Calculated properties

compound, system, functional, remark, result
"amorphous silicon-antimony-tellurium (40 at.% Si, 22 at.% Sb and 38 at.% Te)", -, r²SCAN with HSE06's shift, "a learned potential made the glass; this method failed a lab check: Tauc gap, between like materials", calculated Tauc gap 0.744 eV
amorphous antimony-tellurium (41 at.% Sb and 59 at.% Te), -, r²SCAN+rVV10, a learned potential made the glass, mean Born charge (Sb) 3.05 e; mean Born charge (Te) -2.11 e
amorphous Hf-doped Ta2O5 (5 cation % Hf), -, r²SCAN with HSE06's shift, a learned potential made the glass, calculated Tauc gap 4.628 eV; refractive index at 633 nm 2.135
amorphous As30Ge24Te26S20, -, r²SCAN+rVV10, a learned potential made the glass, harmonic heat capacity (100 K) 0.210 J/(g K); harmonic heat capacity (150 K) 0.253 J/(g K); harmonic heat capacity (200 K) 0.275 J/(g K); harmonic heat capacity (250 K) 0.287 J/(g K); harmonic heat capacity (300 K) 0.295 J/(g K); harmonic heat capacity (400 K) 0.303 J/(g K)
amorphous silicon-selenium (32 at.% Si and 68 at.% Se), -, r²SCAN+rVV10, a learned potential made the glass, density 3.269 g/cm³; Young's modulus 12.469 GPa; mean coordination 2.640; mean bond length 2.293 Å; formation energy -0.377 eV/atom
amorphous Ge45Ga17Se26Te12, -, r²SCAN+rVV10, a learned potential made the glass, harmonic heat capacity (100 K) 0.212 J/(g K); harmonic heat capacity (150 K) 0.256 J/(g K); harmonic heat capacity (200 K) 0.277 J/(g K); harmonic heat capacity (250 K) 0.288 J/(g K); harmonic heat capacity (300 K) 0.295 J/(g K); harmonic heat capacity (400 K) 0.301 J/(g K)
amorphous Ti-Y-O (cation ratio Ti:Y = 64:36), -, r²SCAN+rVV10, a learned potential made the glass; this method failed its lab check; its conductivities tend to be low, Allen-Feldman thermal conductivity (600 K) 1.25 W/(m K)
"amorphous arsenic-tellurium-selenium (5 at.% As, 58 at.% Te and 37 at.% Se)", -, r²SCAN+rVV10, a learned potential made the glass, harmonic heat capacity (100 K) 0.189 J/(g K); harmonic heat capacity (150 K) 0.210 J/(g K); harmonic heat capacity (200 K) 0.219 J/(g K); harmonic heat capacity (250 K) 0.224 J/(g K); harmonic heat capacity (300 K) 0.227 J/(g K); harmonic heat capacity (400 K) 0.229 J/(g K)
"amorphous germanium-arsenic-sulfur (31 at.% Ge, 37 at.% As and 32 at.% S)", -, r²SCAN+rVV10, a learned potential made the glass, harmonic heat capacity (500 K) 0.400 J/(g K); harmonic heat capacity (600 K) 0.403 J/(g K)
"amorphous germanium-silicon-selenium (29 at.% Ge, 35 at.% Si and 36 at.% Se)", -, r²SCAN+rVV10, a learned potential made the glass, harmonic heat capacity (500 K) 0.403 J/(g K); harmonic heat capacity (600 K) 0.408 J/(g K)
amorphous Ta2O5, point defect Sc_Ta, DFT-HSE06, this method failed its lab check; a learned potential made the glass, standard deviation over sites of the transition level above valence band (0/-1) 0.44 eV; standard deviation over sites of the transition level above valence band (-1/-2) 0.09 eV; standard deviation over sites of the transition level above valence band (0/-2) 0.26 eV
amorphous Al2MgO4, "point defect Zr_Al, avg. over sites", DFT-HSE06, this method missed its lab check; a learned potential made the glass; only 3 of 6 sites gave a value, vertical level above valence band (charge -1 to 0) 2.44 eV; vertical level below conduction band (charge -1 to 0) 2.77 eV